hafnium oxide, O PKA, monoclinic baddeleyite structure, axes a < b < c, β = 99°, bonded to 4 Hf, 192-atom cell at 0 K, kicked along [0.99 -1 -0.94], 71° from pointing at a bonded neighbour, on a line that passes 0.1 Å from the O atom 3.6 Å ahead, one trajectory after a recoil of 14.3 eV by HSE06 on r2SCAN geometries (remark: not checked against measurements) => energy stored in the relaxed damage 5.20 eV
gaseous BeI2, name: beryllium diiodide by ωB97M-V//ωB97X-D3(BJ) => change in the cation's energy on relaxing from the neutral's geometry -0.03 eV
gaseous ClCN, name: cyanogen chloride by ωB97M-V//ωB97X-D3(BJ) => N 2p share of the orbital emptied by vertical ionization 41 %, Cl 3p share of the orbital emptied by vertical ionization 40 %, C 2p share of the orbital emptied by vertical ionization 16 %, root-mean-square radius of the orbital emptied by vertical ionization 1.6 Å
amorphous In-Ga-Zn-O (In:Ga:Zn = 3:1:1), O atom (neighbours Ga at 1.88 Å (which has 5 O), Ga at 2.06 Å (5 O), Zn at 2.16 Å (5 O), In at 2.16 Å (5 O); 3.84 Å from the defect) at interstitial H (charge -1; as H on metal; nearest metals In at 1.8 Å, In at 2.2 Å, Ga at 2.9 Å, In at 3.0 Å and Zn at 3.7 Å) by HSE06 ΔSCF on r2SCAN geometries (remark: not checked against measurements; a learned potential made the glass; usually not the lowest form at this charge; includes a lasting rearrangement of the glass; without the cell's charged background, about 0.2 eV higher per unit of positive charge) => core-level O 1s binding-energy shift (relative to its element's mean in the defect-free film) -0.04 eV
an isolated pair of neutral Mg and Ar atoms, lowest electronic state found, classical scattering by the repulsive part of the potential, Mg striking Ar at rest, by laboratory energy by scalar-relativistic r2SCAN (remark: not checked against measurements) => nuclear stopping cross section (at 161 eV) 236 eV Å², nuclear stopping cross section (at 483 eV) 355 eV Å², nuclear stopping cross section (at 1608 eV) 534 eV Å², nuclear stopping cross section (at 4825 eV) 651 eV Å²
F-terminated α-quartz SiO2(0001) (9.7 F/nm²), etch step (*O)2SiF2 + CF2(g) → (*O)SiF2-CF2-*O (CF2 inserting into the Si-O back bond), simulation box with 1.44 nm² in-plane area by transition-state theory on HSE06-D3(BJ)//r2SCAN+rVV10 with a CCSD(T) cluster correction (remark: r2SCAN+rVV10 missed its lab check on barriers) => log10 of the rate of crossing the barrier in s⁻¹ (from the gas at 1 Torr, per free site, 25 °C) -17.3, log10 of the rate of crossing the barrier in s⁻¹ (from the gas at 1 Torr, per free site, 250 °C) -9.7, log10 of the rate of crossing the barrier in s⁻¹ (from the gas at 1 Torr, per free site, 600 °C) -5.4, log10 of the rate constant of crossing the barrier in s⁻¹ (from the adsorbed state, 25 °C) -9.2, log10 of the rate constant of crossing the barrier in s⁻¹ (from the adsorbed state, 250 °C) -0.8
aqueous cleavage of the Si-O bond of Si(CH2Cl)(OH)2-OSiH3 (a cluster model of a low-k film or a silane's monolayer) by OH⁻, microsolvated by 3 extra waters, 1 mol/L etchant, associative route by ωB97M-V/SMD//B3LYP-D4 (remark: this method missed its lab check) => Gibbs energy of the reactant complex relative to the separated reactants (25 °C) -13.0 kJ/mol, Gibbs energy of the first transition state relative to the separated reactants (Si-O forms and H transfer, 25 °C) 41.0 kJ/mol, Gibbs energy of the intermediate relative to the separated reactants (adduct, 25 °C) 4.4 kJ/mol, Gibbs energy of the second transition state relative to the separated reactants (Si-O breaks, 25 °C) 28.5 kJ/mol, Gibbs energy of the product complex relative to the separated reactants (25 °C) -14.8 kJ/mol
a 2-atom Ir cluster on a free monolayer of MoS2, with one top S in 16 missing, lowest flat-lying form by r2SCAN+rVV10 => shortest Ir-Ir distance within the cluster 2.34 Å, shortest distance to a surface S atom 2.29 Å, net Bader charge on the cluster -0.16 e, net Hirshfeld spin moment on the cluster 0.0 μB, adhesion energy against the free cluster frozen in this shape (positive if bound) 6.21 eV
Si(001)-(2×1), bare except at the reaction site, reaction I* + H* → HI(g) (recombinative desorption) at the two atoms of one dimer (Si-I and Ge-H), slab model with a 2.36 nm² lateral cell by rev-vdW-DF2//r2SCAN+rVV10 (remark: not checked against measurements) => reaction energy (to the separated products) 2.26 eV
GeSi3 (P-4m2), N on Ge's site, an ordered alloy, with the pure elements as reservoirs by r2SCAN with HSE06 band edges (remark: not checked against measurements) => formation energy with Fermi level in mid gap 1.50 eV, most stable charge with Fermi level in mid gap 0.00 e
bare Pt(111), reaction [C4H9S]* + MoO2Cl2 → Cl* + [C4H9S]MoO2Cl at a full inhibitor layer of butanethiol (bound by BuSH → C4H9S* + ½ H2; 5.4 per nm²), 1.67 nm² cell by r2SCAN+rVV10 (remark: not checked against measurements) => reaction energy (from the separated reactants to the separated products) 1.11 eV
amorphous In-Ga-Zn-O (In:Ga:Zn = 1:1:2), In atom (bonded to 5 O; to 6 O without the defect; 2.34 Å from the defect) at an O vacancy (charge 0; the missing O was bonded to 2 In and 2 Zn; nearest metals Zn at 1.7 Å, In at 1.7 Å, In at 2.3 Å, Zn at 3.0 Å and Ga at 3.5 Å) by HSE06 on r2SCAN geometries (remark: such values missed their lab check, which had only other elements; a learned potential made the glass; the structure isn't a minimum in HSE06) => quadrupole coupling C_Q of ¹¹⁵In -247 MHz
elementary step POF3* + * → PF2O* + F* on Mo(110) by rev-vdW-DF2 (remark: this method missed its lab check) => activation barrier from the adsorbed reactant 0.00 eV, energy of the transition state relative to the gas-phase reactant -1.76 eV
zincblende zinc telluride, Sn incorporated on the Te sublattice by r2SCAN+rVV10 (remark: the spin is unsure) => unpaired electrons (charge +1) 1, unpaired electrons (charge -1) 1, unpaired electrons (charge -2) 0.0, local moment on the Sn atom (charge +1, in its PAW sphere) 0.26 μB, local moment on the Sn atom (charge -1, in its PAW sphere) 0.23 μB
reaction Zn(C2H5)(hfac)* → Zn(hfac)* + C2H5* on Cu(111), hfac: hexafluoroacetylacetonate by harmonic transition-state theory on RPBE//rev-vdW-DF2 (remark: the reactant is unbound in this method, so this means little) => log10 of the forward rate constant in s⁻¹ (200 °C) 12.3, log10 of the forward rate constant in s⁻¹ (300 °C) 12.2, log10 of the forward rate constant in s⁻¹ (400 °C) 12.2
[In(H2O)6]³⁺(aq) + C3H3NS(aq) ⇌ [In(C3H3NS)(H2O)5]³⁺(aq) + H2O, ligand, in any protonation state: thiazole by DLPNO-CCSD(T)/CBS//B3LYP-D4 plus ωB97M-V/SMD solvation with no outer waters (remark: the same calculation in ωB97M-V/SMD missed its lab check; the method's mean absolute error on like measurements is 9.5 log units) => log10 of the binding constant at 25 °C 2.0
B at the coincidence interface of Mo(001) with TiN(001), one solute atom per 0.79 nm², matched at 8:9 surface cells, rotated by 45°, TiN strained by -0.7% and -0.7% by DFT-r2SCAN (remark: not checked against measurements; an idealized interface, with no sites tried inside the TiN) => segregation energy from an interstitial site in bulk Mo (negative if bound) (most stable site) -2.96 eV
an antiparallel bilayer of SnS2 in AbC AcB stacking, under a vertical pressure of 2 GPa, sites lettered from the bottom, anions in capitals by HSE06 on r2SCAN+rVV10 geometries (remark: not checked against measurements) => computed band gap 2.33 eV
bare NiSi(010), in the setting Pnma, whose b is the shortest axis, Ga atom (bonded to 3 C, and to 2 Ni of the surface) of intact adsorbed GaMe3, coverage 0.89 per nm² by r2SCAN ΔSCF on r2SCAN+rVV10 geometries (remark: its lab check passed, but had no case like this; the thin slab distorts; the surface is metastable, as it has a lower form; its calibration, in a metal, may not carry over; at best metastable, as a reacted form is lower) => core-level Ga 2p3/2 binding energy (from the Fermi level, calibrated to one measured line) 1116.18 eV
stack of monoclinic ZrO2(001) on amorphous SiO2, interface ID: 2 by DFT-r2SCAN (remark: one small model of the interface; the same calculation in HSE06 missed its lab check) => valence band offset (VBM of monoclinic ZrO2 less that of amorphous SiO2) 0.47 eV, conduction band offset (CBM of amorphous SiO2 less that of monoclinic ZrO2) 1.74 eV
molecular N2 interstitial defect in amorphous InZnO (In/Zn = 1/3), at a site beside a void where it rests at charge 0 as an N2 molecule, with N bonded to Zn at 2.06 Å, and N bonded to Zn at 2.46 Å, Fermi level at the conduction band minimum, against N2 gas by DD-PBE0 (remark: a learned potential made the glass; not checked against measurements; without dispersion; one site in one model) => formation energy (charge 0) 1.86 eV
the reaction Rh(C2H4)(acac)* → Rh(C2H4)* + acac* on Rh(111), acac: acetylacetonate by RPBE//rev-vdW-DF2 => activation barrier from the adsorbed reactant 0.10 eV
NH3-induced cleavage of the Si–H bond in a Si(OSiH3)3-H cluster representing native silicon oxide in water, associative alternative to the lowest reaction path identified, at 1 M etchant with 3 more explicit waters by ωB97M-V/SMD//B3LYP-D4 (remark: this method missed its lab check) => Gibbs energy barrier at 25 °C (largest rise from the reactants or any minimum reached first) 137.1 kJ/mol
the gas-phase abstraction Ru(CH2CHCHCH2)(PhEt) + CH3 → Ru(cyclo[C(CHCH3)CHCHCHCHCH])(CH2CHCHCH2) + CH4, PhEt: ethylbenzene by transition-state theory with Eckart tunneling on r2SCAN-D4//ωB97X-D3(BJ) (remark: not checked against measurements) => log10 of the rate constant in cm³ molecule⁻¹ s⁻¹ (100 °C, high-pressure limit) -16.1, log10 of the rate constant in cm³ molecule⁻¹ s⁻¹ (200 °C, high-pressure limit) -15.6, log10 of the rate constant in cm³ molecule⁻¹ s⁻¹ (300 °C, high-pressure limit) -15.1, log10 of the rate constant in cm³ molecule⁻¹ s⁻¹ (400 °C, high-pressure limit) -14.8
c-silicon, complex formed by C on a lattice site and N on a lattice site, charge 0, spin 1/2, about C3v symmetry, nucleus: Si with 1 C at 1.90 Å and 3 Si at 2.38 to 2.41 Å, 1.9 Å from the atom with the most spin, mean of 3 alike by PBEsol on HSE06 geometries (remark: sensitive to the k-mesh; rough, as it's sensitive to the k-mesh; the isotropic part lacks core polarization) => isotropic ²⁹Si hyperfine coupling a 7.98 MHz, axial ²⁹Si hyperfine coupling b (A∥ = a + 2b) -0.52 MHz
the gas-phase reaction Pt(acac)2 + H2 → PtH(acac) + Hacac, acac: acetylacetonato by ωB97M(2)//PBE0-D3(BJ) (remark: not checked against measurements; the saddle lies below the separated products; oxidative addition wasn't searched) => activation enthalpy at 298 K (one step, from separated reactants) 140.4 kJ/mol
clean Au(111), ordered monolayer of the thiol C10H5F17S (R-SH → RS* + ½ H2, R = 1H,1H,2H,2H-perfluorodecyl), packing density 2.29 molecules/nm², 1 per supercell by BEEF-vdW on rev-vdW-DF2 geometries (remark: this kind of calculation missed its lab check; without the metal adatoms that real thiolates bind; such changes were mostly too negative; without the herringbone reconstruction) => change in work function on coating -0.05 eV
isolated Ne⁰–Mg⁰ atom pair, most stable electronic state found, E = 0 for the dissociated atoms by scalar-relativistic Hartree-Fock (remark: not checked against measurements) => interaction energy (0.1 Å apart) 9086.3 eV, interaction energy (0.125 Å apart) 6384.5 eV, interaction energy (0.15 Å apart) 4724.7 eV, interaction energy (0.2 Å apart) 2856.6 eV, interaction energy (0.25 Å apart) 1845.7 eV, interaction energy (0.3 Å apart) 1229.7 eV
Σ3 (112) symmetric tilt grain boundary about the [1-10] axis in CsCl-type RuAl, with Co substituting for Al, number of solute atoms per unit GB area = 2.29 nm⁻² by DFT-r2SCAN => shortest Co-Ru distance 2.53 Å, shortest Co-Al distance 2.99 Å, Bader charge of the Co solute 0.24 e, expansion normal to the boundary, relative to the clean one 0.00 Å
amorphous In-Ga-Zn oxide (In:Ga:Zn = 1:1:4), Zn atom (bonded to 4 O; 3.92 Å from the defect) at interstitial H (charge -1; as H on metal; nearest metals In at 1.8 Å, In at 2.0 Å, Zn at 3.0 Å, Zn at 3.0 Å and Zn at 3.2 Å) by LAK on r2SCAN geometries (remark: such values missed their lab check; a learned potential made the glass; usually not the lowest form at this charge; includes a lasting rearrangement of the glass) => quadrupole coupling C_Q of ⁶⁷Zn 25.4 MHz
barium titanate (#99), tetragonal perovskite structure, in shear on (001) along [010], other stresses relaxed by DFT-r2SCAN (remark: in r2SCAN the structure is unstable, or nearly so, even before it's strained) => distance between the Ti-O neighbours that the load stretches most (at 0% shear strain) 1.993 Å, distance between the Ti-O neighbours that the load stretches most (at 1.4% shear strain) 2.217 Å, distance between the Ti-O neighbours that the load stretches most (at 1.92% shear strain) 2.219 Å, distance between the Ti-O neighbours that the load stretches most (at 2.4% shear strain) 2.220 Å, distance between the Ti-O neighbours that the load stretches most (at 3.5% shear strain) 2.224 Å, distance between the Ti-O neighbours that the load stretches most (at 7% shear strain) 2.222 Å
one gallium atom on an unsupported, defect-free monolayer of 1T-SnS2 by r2SCAN+rVV10 (remark: not checked against measurements; a trap on the path costs more to leave) => barrier to pass through the sheet from where it lands 3.00 eV